According to PBEsol, NiPtSi<sub>2</sub>Ta<sub>2</sub> in P-4m2 (remark: doubtful: the cell and its end members may not have kept one structure) has an energy of mixing from TaPtSi and TaNiSi in the F-43m structure of -9.766 meV/atom.